Compound & Symmetry & Case & Theory & Remark & Substitution energy E$_{sub}$ [eV] \\
\hline
Mg$_{4}$Ag$_{3}$Ga & #123 & Cd-for-Ag substitution (CdAg) (site 2 of 2), 1 in 12 & SOGGA11 & - & 0.3 \\
La$_{2}$Ir$_{4}$ZnGe$_{3}$ & #115 & Hg-for-Zn substitution (HgZn), 1 in 4 & r²SCAN & - & 1.3 \\
4Hb-TaSe$_{2}$ & #194 & Ga-for-Ta substitution (GaTa) (site 2 of 2), 1 in 12 & r²SCAN & doubtful: it includes the strain energy of another functional's geometry & 3.1 \\
Pd4Ag5 & C2/m & In substituting for Pd (next to 8 Ag and 4 Pd), 1 in 16 & BLYP & doubtful: it includes the strain energy of another functional's geometry & -0.5 \\
MgInSiN3 & Cc & Ge substituting for Si, 1 in 8 & PET-OMat-S (machine-learned potential) & - & 2.4 \\
In$_{2}$Ga$_{2}$N$_{3}$As & #160 & Zn-for-In substitution (ZnIn) (4-fold site), 1 in 8 & LDA & doubtful: it includes the strain energy of another functional's geometry & -0.1 \\
Cs2PdSeTe & Cm & Bi substituting for Te, 1 in 7 & PET-OMat-S (machine-learned potential) & - & 1.5 \\
In2S & R-3m & Pb substituting for In (3-fold site), 1 in 16 & r²SCAN & - & 0.4 \\
α-PbO2-type GeO$_{2}$ & #60 & Pd-for-Ge substitution (PdGe), 1 in 8 & vdW-DF-C09 & doubtful: it includes the strain energy of another functional's geometry & 3.6 \\
LiWF$_{6}$ & #225 & O-for-F substitution (OF), 1 in 24 & SOGGA & doubtful: it includes the strain energy of another functional's geometry & -0.4 \\
Li2InGaSe4 & I-4 & Pb substituting for Ga, 1 in 5 & PET-OMat-S (machine-learned potential) & - & 1.4 \\
α-WP$_{2}$ & - & N-for-P substitution (NP) (6-fold site), 1 in 24 & r²SCAN & - & 1.7 \\
ordered HfSn$_{0.5}$Ge$_{0.5}$O$_{4}$ & #35 & Ga-for-Sn substitution (GaSn), 1 in 4 & HSE & doubtful: it includes the strain energy of another functional's geometry & 2.3 \\
Hf$_{2}$Al$_{2}$Si$_{2}$C$_{5}$ & #160 & Pb-for-Al substitution (PbAl) (3-fold site), 1 in 8 & HSE & - & 6.0 \\
MgLaSc2Pd4 & R-3m & Ta atom occupying a Sc lattice site, 1 in 8 & HSE & - & 2.0 \\
ordered Cd$_{0.6}$Hg$_{0.4}$Se & #8 & Sb-for-Se substitution (SbSe) (site 3 of 5), 1 in 15 & HSE & doubtful: it includes the strain energy of another functional's geometry & 2.5 \\
LaNi$_{6}$Ge$_{4}$ & #187 & Zn-for-Ge substitution (ZnGe) (9-fold site), 1 in 12 & HSE & doubtful: it includes the strain energy of another functional's geometry & 0.9 \\
Ru$_{2}$Al$_{3}$ & #139 & Pt-for-Al substitution (PtAl) (next to 6 Al and 8 Ru), 1 in 15 & GGA-PBEsol & - & 1.4 \\
ScTaRuIr & F-43m & Hf substituting for Ta, 1 in 8 & HSE & - & -1.4 \\
SnSe & I4/m & Cu substituting for Sn, 1 in 12 & HSE & doubtful: it includes the strain energy of another functional's geometry & 1.1 \\
In$_{2}$Ga$_{4}$BP$_{7}$ & #8 & Pb-for-In substitution (PbIn) (site 2 of 2), 1 in 4 & r²SCAN & - & 2.0 \\
W$_{2}$Mo$_{7}$Pt$_{3}$ & #6 & Hf-for-W substitution (HfW) (site 2 of 2), 1 in 4 & HSE & - & -0.8 \\
BiNbO$_{4}$ & #2 & Si-for-Bi substitution (SiBi) (6-fold site), 1 in 4 & r²SCAN & - & -0.9 \\
Ru$_{2}$PtGa$_{3}$ & #123 & Mn-for-Ru substitution (MnRu), 1 in 8 & GGA-PBEsol & - & 0.6 \\